When purple plague (AuAl<sub>2</sub>) [Fm-3m, cubic] is calculated with r2SCAN (remark: not checked against measurements), the area-normalized bulk ballistic conductance G<sub>bal</sub>/A along [001] at 300 K is 0.734 ×10¹⁵ S/m².
When W2N [I41/amd] is calculated with PBEsol on rescaled r²SCAN geometries (remark: not checked against measurements), the area-normalized bulk ballistic conductance G<sub>bal</sub>/A along [010] at 300 K is 0.917 ×10¹⁵ S/m².
When tantalum nitride (TaN) [Fm-3m, cubic] is calculated with RPBE on rescaled r²SCAN geometries (remark: not checked against measurements), the area-normalized bulk ballistic conductance G<sub>bal</sub>/A along [100] at 300 K is 1.45 ×10¹⁵ S/m².
When rhenium (Re) [P6<sub>3</sub>/mmc, hexagonal] is calculated with PBEsol on rescaled r²SCAN geometries (remark: not checked against measurements), the area-normalized bulk ballistic conductance G<sub>bal</sub>/A along [10-10] at 300 K is 1.16 ×10¹⁵ S/m².
We ran PBEsol on rescaled r²SCAN geometries on Al2Sc [Fd-3m] (remark: not checked against measurements) and found that its area-normalized bulk ballistic conductance G<sub>bal</sub>/A along [110] at 300 K is 0.545 ×10¹⁵ S/m².
When zirconium trialuminide (Al<sub>3</sub>Zr) [I4/mmm, tetragonal] (D023 structure) is calculated with r2SCAN (remark: not checked against measurements), the area-normalized bulk ballistic conductance G<sub>bal</sub>/A along [010] at 300 K is 0.435 ×10¹⁵ S/m².
We ran PBEsol on rescaled r²SCAN geometries on triniobium aluminide (Nb<sub>3</sub>Al) [Pm-3n, cubic] (remark: not checked against measurements) and found that its area-normalized bulk ballistic conductance G<sub>bal</sub>/A along [110] at 300 K is 0.994 ×10¹⁵ S/m².
When OsAl [Pm-3m, cubic] is calculated with r2SCAN (remark: not checked against measurements), the area-normalized bulk ballistic conductance G<sub>bal</sub>/A along [111] at 300 K is 1.38 ×10¹⁵ S/m².
We ran r2SCAN on Pd<sub>2</sub>Al<sub>3</sub> [P-3m1, trigonal] (remark: not checked against measurements) and found that its area-normalized bulk ballistic conductance G<sub>bal</sub>/A along [11-20] at 300 K is 0.538 ×10¹⁵ S/m².
When Pt2Si [I4/mmm] is calculated with PBEsol on rescaled r²SCAN geometries (remark: not checked against measurements), the area-normalized bulk ballistic conductance G<sub>bal</sub>/A along [100] at 300 K is 0.500 ×10¹⁵ S/m².